First-principles data

With DFT (LDA), we obtain for defective BaZrO3 in the perovskite structure with 1 Ba vacancy and 1 Zr-site W per 8 f.u. (most favorable arrangement found, cell and ions relaxed, space group R3m, referred to pseudo-cubic axes a ≤ b ≤ c) (remark: not checked against measurements) a lattice constant a of 4.118 Å, a lattice constant b of 4.118 Å, a lattice constant c of 4.118 Å, a volume per formula unit of 69.81 Å³, a mean bond angle at the anions that join octahedra of 173.3 degrees and a largest deviation of a cell angle from 90° of 0.1 degrees.
With PBEsol at r2SCAN's lattice, we obtain for an arsenic dopant on a nitrogen site adjacent to a beryllium dopant on a gallium site in wurtzite gallium(III) nitride (space group P6_3mc) (charge +1, Cs symmetry, local vibrational mode: the highest of 7) (remark: the structure may be metastable in r2SCAN; the structure changed as it relaxed; may lie within the host's longitudinal optical band) a harmonic wavenumber of 765 cm-1.
Calculations on the gas-phase proton-transfer reaction HfCl4 + PH3 → Hf(PH2)Cl3 + HCl with ωB97M-V//ωB97X-D3(BJ) yield a Eckart tunneling factor at the highest transition state (100 °C) of 1.2, a Eckart tunneling factor at the highest transition state (200 °C) of 1.1, a Eckart tunneling factor at the highest transition state (300 °C) of 1.1 and a Eckart tunneling factor at the highest transition state (400 °C) of 1.1.
With DD-PBE0, we obtain for the nitrogen-on-oxygen substitutional defect in amorphous indium-gallium-zinc oxide (In:Ga:Zn molar ratio of 1:2:1) (O site, first coordination shell in the undefected structure: 2 Ga (1.82, 1.87 Å) + 1 In (2.08 Å)) (remark: a learned potential made the glass; not checked against measurements, and a related check on crystals missed; a single hole may be bound too weakly; one site in one model; includes a lasting rearrangement of the glass) a transition level below conduction band (+1/0) of 1.78 eV and a transition level above valence band (+1/0) of 2.03 eV.
With PBE0-D3(BJ) on r2SCAN+rVV10 geometries, we obtain for the reaction B-C + HBr → B-Br + H-C of one molecule with one B-C bond in a-SiBCN containing 8 at.% H (Si28B24N54C8H10 cell) (attack on B bonded to 2 N and 1 C, at one 1.63 Å bond chosen for a low-energy TS, the leaving C linked to 3 B and 1 Si with angles of 99°, 117° and 120° to that bond) (remark: the same calculation in r2SCAN+rVV10 missed its lab check on reaction energies; the glass is a bond-switching model; this glass's gap and easiest reactions may be those of defects; the molecule splits at another bond first) a reaction energy (from the free gas and the empty glass, negative if favourable) of 0.63 eV.
Calculations on a Zn atom (bonded to 4 O; 2.90 Å from the defect) at interstitial H (charge +1; as a hydroxyl; nearest metals Zn at 2.3 Å, Zn at 2.5 Å, Ga at 2.6 Å, Zn at 2.8 Å and Zn at 2.9 Å) in amorphous Ga-Zn oxide (Ga:Zn = 1:2) with DFT-r2SCAN (remark: not checked against measurements; a learned potential made the glass; without the cell's charged background, about 0.2 eV higher per unit of positive charge; with the core hole its sign may differ) yield an initial-state Zn 1s binding-energy shift (relative to its element's mean in the defect-free film) of 0.37 eV and an initial-state Zn 1s binding-energy shift (relative to the same atom without the defect) of 0.27 eV.
With harmonic transition-state theory on r2SCAN+rVV10//rev-vdW-DF2, we obtain for the reaction MoO2Br2* → MoOBr2* + O* on Si-terminated tetragonal MoSi2(112) precovered with 16.9 Si per nm² (1.24 nm² cell) (remark: the same calculation in rev-vdW-DF2 missed its lab check on clean surfaces' barriers; the surface itself rearranges; the layer rearranges into a lower form than its reference; the layer has a lower arrangement that the search missed; the barrier may be too high, as the path starts above the reactants' lowest state; counts from the reactant's rearranged layer; the top may be too high, as its layer is in a higher form than the reactant's; may be too fast, as any rise to the separated fragments isn't counted) a log10 of the forward rate constant in s⁻¹ (200 °C) of 5.8, a log10 of the forward rate constant in s⁻¹ (300 °C) of 7.0 and a log10 of the forward rate constant in s⁻¹ (400 °C) of 7.8.
With DFT-r2SCAN, we obtain for m-Hf0.5Zr0.5O2 in P21/c with Se replacing anions on 1.56% of anion sites (σ = 0, single SQS configuration, Hf16Zr16O63Se) a mean static permittivity (at fixed strain) of 19.9, a lowest principal static permittivity (at fixed strain) of 16.3, a middle principal static permittivity (at fixed strain) of 20.7 and a highest principal static permittivity (at fixed strain) of 22.6.
Calculations on a surface O atom (bonded to Hf, and to W of the adsorbate; accepting an H bond from O; level with the adsorbate-free surface's top heavy atom) beside the adsorbed product of the step O-H* + W(NtBu)2(NMe2)2 → O-W(NtBu)2(NMe2)* + HNMe2 on hydroxylated monoclinic HfO2(-111), with 2.3 terminal OH and 2.3 bridging OH per nm² (coverage 0.76 per nm²) with r2SCAN+rVV10 (remark: the product may have lower forms) yield a bond length O-Hf of 2.07 Å, a bond length O-W (to the adsorbate) of 1.86 Å and a hydrogen-bond length from H to its acceptor (accepted from O) of 1.91 Å.
With r2SCAN on HSE06 geometries, we obtain for Sc on Al's site next to a vacancy of N in wurtzite AlN (space group P63mc) (charge -1, spin 1, about Cs symmetry, nucleus: Sc with 3 N at 2.11 to 2.16 Å, part of the defect and with the most spin) (remark: transition-metal guests' couplings missed their lab check; the orbital term is left out, and may be large) an isotropic ⁴⁵Sc hyperfine coupling a of 49.9 MHz and an axial ⁴⁵Sc hyperfine coupling b (A∥ = a + 2b) of 5.05 MHz.
With DFT-r2SCAN, we obtain for substitutional oxygen adjacent to substitutional tin in cubic diamond (carbon) (defect charge of +2) (remark: such values missed their lab check; one k-point can split like atoms by about 0.3 eV) an initial-state C 1s binding-energy shift from the perfect crystal (mean over 3 atoms 2.0 Å from the defect's centre) of 3.93 eV, an initial-state C 1s binding-energy shift from the perfect crystal (mean over 3 atoms 2.4 Å from the defect's centre) of 0.42 eV, an initial-state C 1s binding-energy shift from the perfect crystal (mean over 6 atoms 2.6 Å from the defect's centre) of 2.02 eV, an initial-state C 1s binding-energy shift from the perfect crystal (mean over 3 atoms 3.1 Å from the defect's centre) of 1.76 eV and an initial-state C 1s binding-energy shift from the perfect crystal (one atom 3.4 Å from the defect's centre) of 1.43 eV.
With transition-state theory on RPBE//r2SCAN+rVV10, we obtain for the reaction AlMe3 → AlMe2* + Me* (dissociative adsorption) on bare GaAs(110) (1.35 nm² cell) (remark: r2SCAN+rVV10 missed its lab check on barriers) a log10 of the rate of crossing the barrier in s⁻¹ (from the gas at 1 Torr, per free site, 400 °C) of -2.0.